Simulation summary

[HSE06@PBE] ordered In0.5Al0.5P [P-4m2, #115], neutral P-on-Al antisite defect (P_Al), 32 atoms per supercell: computed widest gap in the density of states around EF = 0.840 eV, computed gap between the highest occupied and lowest unoccupied levels = 0.807 eV [measured: In0.5Al0.5P (alloy, F-43m): smallest direct gap = 2.61 eV (film, 6e+17 carriers per cm³, p-type cladding layer in laser structure, photoreflectance)]
[PBE+D3(BJ)] Mg4H2O5 [P-3m1, #164], freestanding sheet, 2-layer: ionization potential (IP) = 3.6 eV